{"compound": "Hf₂Pd₉Pt₃Sc₂", "space_group": "Fmm2", "method": "DFT (PBEsol)", "density of states within about 0.4 eV of the Fermi level [states/eV per atom]": 0.483, "energy relative to the I4/mmm order [meV/atom]": 3.520}
{"compound": "4Hb-S₂Ta", "space_group": "P6₃/mmc", "system": "+1.5% (0001) biaxial strain", "method": "DFT (LDA)", "density of states within about 0.4 eV of the Fermi level [states/eV per atom]": 0.550}
{"compound": "SnPt2O6", "space_group": "C2/m", "method": "rev-vdW-DF2", "formation energy [eV/atom]": -0.96}
{"compound": "LaF3", "space_group": "P63/mmc", "system": "-2% uniaxial strain along [0001]", "method": "hybrid DFT (HSE06)", "calculated smallest direct gap [eV]": 9.651, "median energy of the optical transitions [eV]": 15.06, "observed": "unstrained LaF3 (P-3c1): band gap 9.7 eV"}
{"compound": "AgNiIn2", "space_group": "P3m1", "system": "at 8 GPa", "method": "DFT (r2SCAN)", "lattice constant a [Å]": 3.070, "lattice constant c [Å]": 8.602, "density [g/cm³]": 9.371, "mean distance to the nearest neighbour [Å]": 2.645, "shortest distance from Ni to its first shell of neighbours [Å]": 2.546, "longest distance from Ni to its first shell of neighbours [Å]": 2.600}
{"compound": "Br₄NbOTl", "space_group": "C2", "system": "+0.8% (010) biaxial strain", "method": "DFT (LDA)", "electron effective mass [m_e]": 0.76}
{"compound": "ordered Sn₀.₃₁₂₅Ge₀.₂₅Si₀.₄₃₇₅", "space_group": "Pm", "method": "vdW-DF-C09", "calculated band gap [eV]": 0.00}
{"compound": "Al₆CaSc", "space_group": "P4/mmm", "system": "-1.5% (001) biaxial strain", "method": "OFR2", "calculated band gap [eV]": 0.00}